Crystal; Space group; System; Theory; Result
MgScPtAu; #216; in the MgScPtCu lattice; r2SCAN; "mean distance to the closest neighbouring atom 2.768 Å; mean distance between the gold site and the 8 closest atoms 2.768 Å"
Cu2GeSSe2; #36; (010) biaxial strain, ε_∥ = +2.4%, ε_⊥ = 0; r2SCAN; "mean distance to the closest neighbouring atom 2.331 Å; min. Se–1NN distance 2.377 Å; distance from selenium to the furthest atom in its first coordination sphere 2.479 Å"
Mg2Cu3S4Te; R3m; +3% uniaxial strain along [0001], other dimensions held; r2SCAN; "mean distance to the closest neighbouring atom 2.365 Å; min. Te–1NN distance 2.765 Å; distance from tellurium to the furthest atom in its first coordination sphere 3.002 Å"
VS; #8; in the NbS lattice; r2SCAN; "mean distance to the closest neighbouring atom 2.378 Å; mean distance between the vanadium site and the 5 closest atoms 2.460 Å"
V4GaGe; #123; (001) biaxial strain, ε_∥ = +2%, ε_⊥ = 0; r2SCAN; "mean distance to the closest neighbouring atom 2.618 Å; min. V–1NN distance 2.591 Å; distance from vanadium to the furthest atom in its first coordination sphere 3.216 Å"
Ta2O5; #65; (010) biaxial strain, ε_∥ = +2.4%, ε_⊥ = 0; r2SCAN; "mean distance to the closest neighbouring atom 1.963 Å; min. Ta–1NN distance 1.913 Å; distance from tantalum to the furthest atom in its first coordination sphere 2.198 Å"
GeTiO4; #20; in the GeSiO4 lattice; HSE06; "mean distance to the closest neighbouring atom 1.746 Å; mean distance between the titanium site and the 4 closest atoms 1.797 Å"
Al4BAs5; R3m; on the lattice of Al4BP5; r2SCAN; "mean distance to the closest neighbouring atom 2.261 Å; average first-shell bond length around the As site 2.303 Å"
CdTlAsSe; #160; in the CdInAsSe lattice; r2SCAN; "mean distance to the closest neighbouring atom 2.631 Å; mean distance between the thallium site and the 4 closest atoms 2.659 Å"
Na3AuSe2; R-3c; on the lattice of Na3AuS2; r2SCAN; "mean distance to the closest neighbouring atom 2.629 Å; average first-shell bond length around the Se site 2.404 Å"
Mg2Pd3Sb; #164; (0001) biaxial strain, ε_∥ = +2.4%, ε_⊥ = 0; r2SCAN; "mean distance to the closest neighbouring atom 2.757 Å; min. Mg–1NN distance 2.747 Å; distance from magnesium to the furthest atom in its first coordination sphere 3.285 Å"
wurtzite ZnO; #186; strained +5.4% in shear between [1-100] and [11-20]; r2SCAN; "mean distance to the closest neighbouring atom 1.975 Å; min. Zn–1NN distance 1.975 Å; distance from zinc to the furthest atom in its first coordination sphere 1.980 Å"
FrYTe2; P63/mmc; on the lattice of FrScTe2; HSE06; "mean distance to the closest neighbouring atom 3.219 Å; mean distance between the yttrium site and the 6 closest atoms 3.050 Å"
ordered Al0.75Ga0.25P0.5As0.5; #38; ε = +1.6% along [100], all other strain components zero; r2SCAN; "mean distance to the closest neighbouring atom 2.409 Å; min. P–1NN distance 2.391 Å; distance from phosphorus to the furthest atom in its first coordination sphere 2.411 Å"
CdTi; #187; in the MgTi lattice; r2SCAN; "mean distance to the closest neighbouring atom 2.935 Å; mean distance between the cadmium site and the 12 closest atoms 3.073 Å"
LiIO3; #173; (0001) biaxial strain, ε_∥ = +1.6%, ε_⊥ = 0; r2SCAN; "mean distance to the closest neighbouring atom 1.866 Å; min. I–1NN distance 1.813 Å; distance from iodine to the furthest atom in its first coordination sphere 1.813 Å"